Computed values

| formula | symmetry | system | functional | remark | result |
|---|---|---|---|---|---|
| BaIn₂S₂Se₂ | #66 | - | HSEsol | - | theoretical widest band gap in the vicinity of the Fermi level 2.885 eV; theoretical energy separation between the highest filled and lowest empty states 2.885 eV |
| VMo₂TaS₈ | #156 | neutral missing S atom (site 6 of 8), 36-atom cell, from the pure elements | HSE06+D3(BJ) | doubtful: it includes the strain energy of another functional's geometry | formation energy E_f 3.5 eV |